DFT results

ZnTlAlS₃Te [P1] by PBEsol -> ΔH_f -0.56 eV atom⁻¹
EuMn₂As₂ [P3̄m1] by r2SCAN (remark: not the ground state; doubtful) -> ΔH_f -0.85 eV atom⁻¹
CdHg₅S₂Se₄ [P1] by MACE-MPA-0 (machine-learned potential) -> ΔH_f -0.26 eV atom⁻¹
MgZrPdAg [F4̄3m] by PBEsol -> ΔH_f -0.41 eV atom⁻¹
CoIr₃Sb₄TeSe₃ [R3] by PET-OMat-S (machine-learned potential) -> ΔH_f -0.36 eV atom⁻¹
AlSb3Nb4O16 [P1] by MACE-MPA-0 (machine-learned potential) -> ΔH_f -2.34 eV atom⁻¹
MoVC [P2₁/m] by PBEsol -> ΔH_f -0.37 eV atom⁻¹
TaRu₅ [Cmmm] by rev-vdW-DF2 -> ΔH_f -0.08 eV atom⁻¹